{"formula": "MnCuAl", "sg": "P4/nmm, #129", "xc": "r²SCAN", "unscreened intraband plasma energy [eV]": 4.46, "minimum principal-axis bare plasma energy ħω_p,min [eV]": 3.42, "energy of the lowest plasmon mode [eV]": 16.16, "−Re(ε)/Im(ε) at a wavelength of 633 nm": 0.02, "opaque-surface solar absorptance α_sol [%]": 40, "T_vis of a 10 nm film [%]": 23}